{"compound": "amorphous SiO2 with 4.1 OH per nm²", "system": "reaction O-[C8H11O2Si]* + HfCl4 → O-HfCl3* + [C8H11O2Si]Cl at a full inhibitor layer of trimethoxy(phenyl)silane (bound by SiPh(OMe)3 + H* → SiC8H11O2* + CH4O; 2.1 per nm²), less one molecule per cell,, 1.45 nm² cell", "method": "ωB97M-V//r²SCAN+rVV10", "remark": "not checked against measurements; one patch of a glass that a learned potential made; the reference layer relaxed to a lower form; the slab has a lower form", "E_TS relative to the separated reactants [eV]": 0.89, "E_TS − E_IS, with the adsorbed state as initial state (IS) [eV]": 2.34, "ΔE, separated reactants → adsorbed products [eV]": 0.01, "ΔE_r for non-interacting reactants going to non-interacting products [eV]": 1.24}